triclinic C16H10HgN4O2 (P-1, triclinic) was studied in vdW-DF-cx, where its orientationally averaged effective hole mass (harmonic average) equals 1.713 m₀.